compound & space group & method & remark & result \\
\hline
monoclinic La$_{3}$PtSn$_{3}$ & C2/m & r2SCAN meta-GGA & - & per-atom electron population of the occupied Sn(5s) states 1.4; mean energy of the filled tin 5s states measured from the Fermi level -7.49 eV; per-atom electron population of the occupied Sn(5p) states 2.8; mean energy of the filled tin 5p states measured from the Fermi level -2.30 eV \\
monoclinic YSbO$_{4}$ & P2$_{1}$/c & r2SCAN meta-GGA & elastically unstable & elastic tensor component C$_{11}$ 237 GPa; elastic tensor component C$_{12}$ 98.5 GPa; elastic tensor component C$_{13}$ 87.4 GPa; elastic tensor component C$_{22}$ 317 GPa; elastic tensor component C$_{23}$ 103 GPa; elastic tensor component C$_{33}$ 316 GPa \\